Compound; Symmetry; Case; Functional; Remark; Result
ordered Sr0.5Ca0.5TiO3(100); I-42m; thickness t = 10.8 Å; vdW-DF2; -; calculated direct band gap 2.574 eV
Ge9C; Imm2; (100) surface, 5.8 Å film; hybrid DFT (HSE06); doubtful: it includes the strain energy of another functional's geometry; surface energy per unit area 1.0 J/m²
NbPt3; P21/m; Al substituting for Pt (site 3 of 4), 1 in 24; DFT (r2SCAN); -; DOS near E_F (about ±0.4 eV) 0.475 states/eV per atom
Hf2Pt3S7Se3; -; neutral V_{Se} (site 1 of 3) in a sheet, 30-atom host supercell; HISS+SOC; doubtful; calculated widest band gap in the vicinity of the Fermi level 1.487 eV
MgBeSn2As4; I-4; -; r2SCANh; -; "calculated widest band gap in the vicinity of the Fermi level 1.364 eV; calculated gap between the highest occupied and lowest unoccupied levels 1.364 eV"
Ti6Ir7Al16; Fm-3m; neutral Ir vacancy (site 1 of 2), 29-atom cell; DFT (r2SCAN); -; DOS near E_F (about ±0.4 eV) 0.439 states/eV per atom
WTi2O6; -; (10-10)-cut slab, ca. 13 Å thick, in the ordered crystal's own setting, outermost Ti sites occupied by V; LDA+U; -; net magnetic moment μ 0.2 Bohr magnetons per atom
FeIrB; -; (100) film, about 8 Å thick (on the ordered crystal's own axes), with Mn for the outermost Fe; DFT (r2SCAN); -; net magnetic moment μ 1.1 Bohr magnetons per atom
LaScC(010); Pmmn; thickness t = 13.7 Å; hybrid DFT (HSE06); -; DOS near E_F (about ±0.2 eV) 0.523 states/eV per atom
Ba6Cu3Al2Ga19; C2; middle pair; hybrid DFT (HSE06); doubtful: it includes the strain energy of another functional's geometry; pair interaction energy (negative = attractive) 0.005 eV
VPt7(100); I4/mmm; thickness t = 5.8 Å; hybrid DFT (HSE06); -; "DOS near E_F (about ±0.2 eV) 0.568 states/eV per atom; electron spin polarization in an energy window around E_F 26.15 %; maximum spin magnetic moment on a single atom 2.241 Bohr magnetons"
Pt3Ni2Au(110); P4/mmm; thickness t = 3.9 Å; DFT (LDA); doubtful: it includes the strain energy of another functional's geometry; surface energy per unit area 2.6 J/m²
Sc6Ru5Sn(001); Immm; thickness t = 20.3 Å; DFT (r2SCAN); -; "average nearest-neighbor distance 2.739 Å; slab thickness d between the centres of the outermost atoms 18.44 Å; minimum interatomic distance 2.649 Å"
MgZr2Pd9; P4/mmm; neutral Zr_{Pd} (site 3 of 4), 24-atom host supercell; DFT (LDA); -; DOS near E_F (about ±0.4 eV) 0.461 states/eV per atom
Cu2CrS4; P-42m; 2D form, number of layers: 3; rVV10; -; electron affinity 5.3 eV
CoIn4; Pm-3m; -; PET-OMat-S (machine-learned potential); -; "shear modulus (VRH average) 21.20 GPa; VRH-averaged elastic modulus E 56.01 GPa; second-order elastic constant C11 128.6 GPa; second-order elastic constant C12 13.85 GPa; second-order elastic constant C44 9.24 GPa; Poisson's ratio (Hill) 0.321"